Crystal & System & Theory & Remark & Log10 of the forward rate constant in s⁻¹ (200 °C) & Log10 of the forward rate constant in s⁻¹ (300 °C) & Log10 of the forward rate constant in s⁻¹ (400 °C) & Log10 of the backward rate constant in s⁻¹ (300 °C, per site at unit coverages) \\
\hline
the reaction SiN(C(CH3)(NCH3))(CH3)* → Me-amd* + Si* on Ru(0001) & Me-amd: N,N'-dimethylacetamidinate & harmonic transition-state theory on optB88-vdW//rev-vdW-DF2 & the same calculation in rev-vdW-DF2 missed its lab check on barriers & 11.3 & 11.7 & 12.1 & 8.4 \\
the reaction CH3C(CH)CH2* → CH3C(CH)CH* + H* on Mo(110) & - & harmonic transition-state theory on optB88-vdW//rev-vdW-DF2 & the same calculation in rev-vdW-DF2 missed its lab check on barriers & 10.0 & 10.6 & 11.1 & 5.5 \\